When CuVF6 in P4/mmm is calculated with r²SCAN+U, the calculated density is 3.12 g/cm³, the E_hull (compound itself excluded from the hull) is 95 meV/atom and the N(EF) is 0.51 per eV per atom.
We ran r2SCAN on InEuN in P4/nmm and found that its calculated density is 8.09 g/cm³, its E_hull (compound itself excluded from the hull) is -50 meV/atom, its cohesive energy of the solid is 3.91 eV/atom and its N(EF) is 0.77 per eV per atom.
When BiPbNiMn in P3m1 is calculated with r²SCAN+rVV10, the calculated density is 10.52 g/cm³, the E_hull (compound itself excluded from the hull) is 164 meV/atom, the cohesive energy of the solid is 3.49 eV/atom and the N(EF) is 0.41 per eV per atom.
We ran r2SCAN on Au2Eu in Imma and found that its calculated density is 12.84 g/cm³, its E_hull (compound itself excluded from the hull) is -66 meV/atom, its cohesive energy of the solid is 3.83 eV/atom and its N(EF) is 0.42 per eV per atom.
We ran r2SCAN on CrAuTe4 in P2/m and found that its calculated density is 7.32 g/cm³, its E_hull (compound itself excluded from the hull) is -23 meV/atom, its cohesive energy of the solid is 2.92 eV/atom and its N(EF) is 0.09 per eV per atom.
We ran r2SCAN on CuBaF5 in C2/c and found that its calculated density is 4.86 g/cm³, its E_hull (compound itself excluded from the hull) is 33 meV/atom and its cohesive energy of the solid is 4.25 eV/atom.
We ran PBE on fluorite-type PtAl2 in Fm-3m and found that its calculated density is 7.87 g/cm³, its E_hull (compound itself excluded from the hull) is -24 meV/atom, its cohesive energy of the solid is 5.02 eV/atom and its N(EF) is 0.40 per eV per atom. As measured, it has a density of 7.963 g/cm³ (X-ray).
We ran r2SCAN on Fe2EuSi2 in I4/mmm and found that its calculated density is 6.57 g/cm³, its E_hull (compound itself excluded from the hull) is 24 meV/atom, its cohesive energy of the solid is 4.55 eV/atom and its N(EF) is 0.75 per eV per atom.
We ran r²SCAN+rVV10 on Sb2SeS2 in Pnma and found that its calculated density is 4.89 g/cm³, its E_hull (compound itself excluded from the hull) is 2 meV/atom and its cohesive energy of the solid is 3.20 eV/atom.
When Ni4GeAs3 in P63/mmc is calculated with r2SCAN, the calculated density is 7.91 g/cm³, the E_hull (compound itself excluded from the hull) is 2 meV/atom, the cohesive energy of the solid is 4.17 eV/atom and the N(EF) is 0.45 per eV per atom.
When GaCr5Ge2 in I4/mcm is calculated with r2SCAN, the calculated density is 6.72 g/cm³, the E_hull (compound itself excluded from the hull) is -21 meV/atom, the cohesive energy of the solid is 3.56 eV/atom and the N(EF) is 0.58 per eV per atom.
When ThOF2 (thorium oxyfluoride) in C2/m is calculated with r2SCAN, the calculated density is 8.58 g/cm³ and the cohesive energy of the solid is 6.94 eV/atom. As measured, ThOF2 (phase not stated) has a density of 9.1 g/cm³.